First-principles data

We ran LDA on Pb₃MgS₄ in Cmmm (remark: doubtful: the gap is so narrow that the bands may be inverted) and found that its conduction-band effective mass is 0.15 m_e.

We ran HSE on In₂GeS₅ in P1 and found that its computed minimum direct band gap is 2.753 eV and its mh* (harmonic average over directions) is 0.847 m_e.